* AgPtCuAl₅ [Cmcm, No. 63]: PBEsol cell volume per atom 15.0 A^3/atom
* Mo6NiGa [Pm-3]: r²SCAN cell volume per atom 14.8 A^3/atom
* Nb₆SeS₃ [Amm2, No. 38]: GFN1-xTB (tight binding) (remark: doubtful: it relaxed to a cell whose proportions differ from the given one's by over 8%) cell volume per atom 16.7 A^3/atom
* Ba₄TeSI₂ [Cmmm, No. 65]: r²SCAN cell volume per atom 39.9 A^3/atom
* InGaSb₂ [P3m1, No. 156]: PET-OMAD-S (machine-learned potential) cell volume per atom 31.5 A^3/atom
* Bi₂OS₂ [C2/m, No. 12]: WC cell volume per atom 22.4 A^3/atom
* SnSe₅ [C2/m, No. 12]: HSE06+D3 cell volume per atom 25.4 A^3/atom
* Pt2Cu5Ge [Pbam]: PBEsol cell volume per atom 12.7 A^3/atom
* Cs2LaRuO6 [I4/mmm]: SevenNet-l3i5 (machine-learned potential) cell volume per atom 16.9 A^3/atom
* FeAsSb [P2/m]: PET-OMat-S (machine-learned potential) cell volume per atom 17.9 A^3/atom
* Sr4SSe3 [Cmmm]: MACE-MPA-0+D3(BJ) (machine-learned potential) cell volume per atom 29.3 A^3/atom
* La₂YLuO₄Te₂ [Amm2, No. 38]: r2SCAN+rVV10 cell volume per atom 20.2 A^3/atom
* TaNbP₄ [P1̄, No. 2]: PBEsol cell volume per atom 15.6 A^3/atom
* LaAu₂ZnGa [I4̄m2, No. 119]: PET-OMat-S (machine-learned potential) (remark: doubtful: it relaxed to a cell whose proportions differ from the given one's by over 8%) cell volume per atom 21.5 A^3/atom
* Sr₄Zn₈SnGeSi₆ [I4̄2m, No. 121]: PET-OMAD-S (machine-learned potential) cell volume per atom 19.3 A^3/atom
* Ba2Ca2P2O [I4/mmm]: r²SCAN cell volume per atom 25.8 A^3/atom